DFT results

Within phonons alone in r2SCAN, at 300 K, tetragonal BaOs6Sb2Sc6SrTi2 (P4mm) is found to have an electron mean free path λ at room temperature (r2SCAN) of 9.6 nm.